Within r²SCAN, Ba2PdAu (Fm-3m) (face: (1 0 0)) is found to have a surface energy of the most stable (100) termination of 0.49 J/m².